DFT results

Compound & Space group & Case & Method & Remark & Formation energy [eV] \\
\hline
cubic ordered Ge$_{2.5}$Si$_{0.5}$N$_{4}$ & F-43m, No. 216 & neutral O at an interstitial site, 28-atom supercell, referenced to the pure elements & revPBE+D3(BJ) & doubtful: it includes the strain energy of another functional's geometry & 1.19 \\
orthorhombic ordered Hf$_{0.25}$Zr$_{0.5}$Ti$_{0.25}$O$_{2}$ & C222, No. 21 & neutral Hf on the Zr site, 36-atom supercell, referenced to the pure elements & SevenNet-0 (machine-learned potential) & - & -0.69 \\
monoclinic Ti$_{3}$Co$_{4}$Al$_{5}$ & Pm, No. 6 & neutral Al on the Ti site (site 2 of 3), 24-atom supercell, referenced to the pure elements & MACE-MPA-0 (machine-learned potential) & - & 0.53 \\
Sc2GaAl3N6 & Cm & neutral N vacancy (next to 1 Al, 1 Ga and 2 Sc), 36-atom cell, from the pure elements & SevenNet-0+D3(BJ) (machine-learned potential) & - & 4.23 \\
orthorhombic Nb$_{3}$WSi$_{8}$ & Immm, No. 71 & neutral missing Si atom (site 3 of 3), 36-atom supercell, referenced to the pure elements & r²SCAN & - & 3.01 \\
cubic Au & Fm-3m, No. 225 & neutral C at an interstitial site, 27-atom supercell, referenced to the pure elements & GGA-PBE & doubtful: it includes the strain energy of another functional's geometry & 5.02 \\
calcite-type InBO$_{3}$ & R-3c, No. 167 & neutral missing B atom, 40-atom supercell, referenced to the pure elements & vdW-DF & doubtful: it includes the strain energy of another functional's geometry & 10.02 \\
monoclinic ordered Hf$_{0.25}$Zr$_{0.75}$N & C2/m, No. 12 & neutral missing Zr atom (site 1 of 3), 32-atom supercell, referenced to the pure elements & PET-MAD-S 1.6 (machine-learned potential) & - & 2.47 \\
orthorhombic ordered Ge$_{0.375}$Si$_{0.625}$ & Cmm2, No. 35 & neutral Si on the Ge site (next to 1 Ge and 3 Si), 32-site supercell, μ_Ge at the Ge-rich limit & r²SCAN & - & -0.04 \\
alpha′-Ag3In & Pm-3m & neutral Ag vacancy, 32-atom cell, Ag-rich & MACE-MPA-0 (machine-learned potential) & - & 0.52 \\
hexagonal HfB$_{2}$ & - & neutral missing B atom, 24-site supercell, μ_B at the B-rich limit & SevenNet-l3i5 (machine-learned potential) & - & 2.03 \\
Sn2S2SeTe & P3m1 & neutral Te vacancy, 24-atom cell, from the pure elements & MACE-MPA-0 (machine-learned potential) & doubtful: it includes the strain energy of another functional's geometry & 0.39 \\
rock-salt ZrP & - & neutral missing P atom, 32-site supercell, μ_P at the P-rich limit & BLYP & doubtful: it includes the strain energy of another functional's geometry & 2.26 \\
orthorhombic ordered InP$_{0.5}$As$_{0.5}$ & Pmm2, No. 25 & neutral missing In atom (site 1 of 6), 24-atom supercell, referenced to the pure elements & PET-OMAD-S+D3(BJ) (machine-learned potential) & - & 3.43 \\
hexagonal ordered W$_{0.5}$Mo$_{0.5}$SeTe & P-6m2, No. 187 & neutral H at an interstitial site, 24-atom supercell, referenced to the pure elements & rev-vdW-DF2 & - & 0.46 \\
Sc5InN6 & P2/m & neutral Sc vacancy (site 2 of 3), 24-atom cell, from the pure elements & PET-OMat-S (machine-learned potential) & - & 9.14 \\